Calculated properties

(101) surface of α-cristobalite SiO₂ with 4.9 Q³ silanols/nm², band of the O-H stretch of weakly hydrogen-bonded OH bonded to Si (the higher in wavenumber of 2 such; one mode per cell) at the reacting site before the step O-HfCl3* + NH3 → O-HfCl2(NH2)* + HCl (earlier: HfCl4 binds at O-H and loses Cl as HCl), cell area 1.6 nm² | r2SCAN+rVV10 | mean bond distance of the stretching bonds 0.963 angstrom | Cartesian harmonic force constant k coupling the two atoms along their bond 49.5 eV/Å² | H···O H-bond distance 2.48 angstrom
clean Si(111)-2×2 with adatoms, band of the Si-P stretch of PH2 bonded to Si (mixed with the motion of the slab's own bonds; one mode per cell) at the reacting site after the step PH3(g) → PH2* + H* (at an adatom and the nearest rest atom (bare Si and bare Si)), cell area 1.5 nm² | rev-vdW-DF2 (remark: the product may have lower forms) | mean bond distance of the stretching bonds 2.286 angstrom